Calculated properties

[HSE06 hybrid DFT] CaZrO3 (calcium zirconium oxide) in R3c: theoretical smallest valence-to-conduction band gap at the same k-point = 6.198 eV
[WC] HfCo2B2 in I4/mmm: density of states N(E) averaged over approximately EF ± 0.2 eV = 0.391 states/eV per atom
[r2SCAN meta-GGA] Al2ZnSiN4 in I-42m, constrained to the ZnAl2GeN4 lattice (remark: without LO-TO splitting): highest phonon wavenumber at q = 0 (without LO–TO splitting) = 779 cm^-1
[HSEsol] YTaAs (yttrium tantalum arsenide) in I4/mmm: c44 = 83.88 GPa, Poisson's ratio (Voigt–Reuss–Hill average) = 0.260
[DFT-LDA] SiC2As4 in Pn-3m: cell volume per atom = 68 Å³/atom
[MACE-MPA-0 (machine-learned potential)] Zr4Si2CN in P-3m1, biaxially strained by -2.25% in the (0001) plane, cell otherwise fixed: energy relative to the unstrained structure = 18.62 meV atom⁻¹, average in-plane stress (tensile positive) = -8.449 GPa
[MACE-MPA-0 (machine-learned potential)] La-Y-Pd-Cu compound LaYPdCu in Amm2: Hill-averaged shear modulus GH = 18.39 GPa, Young's modulus (Voigt–Reuss–Hill average) = 50.00 GPa, Poisson's ratio (Voigt–Reuss–Hill average) = 0.359, longitudinal sound speed in the polycrystalline material = 3.490 km/s, polycrystalline shear wave velocity = 1.635 km/s, ΘD (elastic) = 190.0 K
[PET-OMAD-S (machine-learned potential)] Zr3B4 (zirconium boride) in Immm: lowest zone-centre optic mode frequency (negative when imaginary) = 175.3 cm^-1
[DFT (PBEsol)] Cd3STe2 in Imm2, (001)-plane biaxial strain: -3%: energy relative to the unstrained structure = 8.228 meV atom⁻¹, average in-plane stress (tensile positive) = -1.387 GPa
[HISS] Ag4SrSb2 (silver strontium antimonide) in R-3m, constrained to the Ag4SrAs2 lattice: theoretical E_gap = 0.0 eV
[r2SCAN meta-GGA] InMg2NaSeS3 in Cm: mh* (harmonic average over directions) = 0.916 m_e, highest phonon frequency at q = 0 for the cell used in the calculation = 330.5 cm^-1, mixing energy relative to NaMg2InSe4 and NaMg2InS4 in the I-42m structure = 2.117 meV atom⁻¹
[DFT (PBEsol)] LuGaO3 in R32: polarization-averaged long-wavelength refractive index = 2.126, refractive index difference ne − no = -0.074